PBEsol on HSE06 geometries run on amorphous HfO2 on amorphous SiO2, O vacancy with added H (charge +1; at the interface; nearest its centre are H at 0.0 Å, Si at 1.5 Å and Hf at 2.3 Å) in a stack (remark: atoms' shifts narrowly missed their lab check; one small model of the interface) finished: initial-state contribution to the defect-induced O 1s binding-energy shift ΔE_B, averaged over 2 atoms 3.6 Å from the defect center (algebraically lower of 2 distinct shifts at that distance) = 0.18 eV, defect-induced O 1s XPS binding energy shift in the initial-state approximation for the one atom of the higher-valued of 2 types located 3.6 Å from the center of the defect = 0.34 eV, Hf 4f ΔBE due to the defect (initial state, single atom, r = 3.6 Å from the defect centre) = 0.05 eV